Computed values

PBEsol ΔSCF on r²SCAN+rVV10 geometries run on α-cristobalite SiO2(101) surface with 4.9 single silanol groups per nm², surface O atom (bonded to Si, and to Hf of the adsorbate; 0.4 Å below the adsorbate-free surface's top heavy atom) beside the adsorbed product of the step O-HfCl3* + iPrOH → O-HfCl2(OiPr)* + HCl (earlier: HfCl4 binds at O-H and loses Cl as HCl), θ = 0.61 nm⁻² (remark: its lab check passed, but had no case like this; the product may have lower forms) finished: BE(O 1s) relative to E_vac of the surface prior to adsorption (single-line experimental calibration) = 537.06 eV, O 1s BE shift from the substrate signal = -0.88 eV
r²SCAN with half a core hole run on low-density amorphous structure of InGaZnO4 at 4.75 grams per cubic centimetre, O atom (neighbours Zn at 1.90 Å (which has 4 O), Zn at 1.93 Å (4 O), In at 2.08 Å (4 O)), non-defective cell, melt-quench realization 3, spectrum broadened by 1 eV, photon energies calibrated using the experimental ZnO peak (remark: such values missed their lab check; a learned potential made the glass) finished: rising-edge energy at 0.25 Mb in the O K-edge absorption spectrum = 531.10 eV, normalized first moment of the O K-edge XAS spectrum over 528–548 eV = 538.53 eV, O K-edge XANES peak energy (peak 1 of 2) = 536.5 eV, O K-edge NEXAFS peak energy (2nd peak out of 2) = 542.2 eV